ZnCuFe (P4/nmm, tetragonal), (102) face
functional: r2SCAN
specific surface energy: 1.73 J/m²

K3BrCl2 (P-3m1), (10-13) surface
functional: r2SCAN
specific surface energy: 0.21 J/m²

HfWN2 (P4/mmm), (110) surface
functional: r2SCAN
specific surface energy: 1.10 J/m²

CoLaSb₂ (P4/nmm, tetragonal), (112) face
functional: r2SCAN
specific surface energy: 0.90 J/m²

HfY₃N₄ (Cmmm, orthorhombic), (010) face
functional: r2SCAN
specific surface energy: 1.27 J/m²

CuZr₅Sb₃ (P6₃/mcm, hexagonal), (11-20) face
functional: r2SCAN
specific surface energy: 1.48 J/m²

Au2I3Cl (P-1), (100) surface
functional: r2SCAN+rVV10
specific surface energy: 0.17 J/m²

Ca5V3O12 (Pnma), (100) surface
functional: r2SCAN
specific surface energy: 0.71 J/m²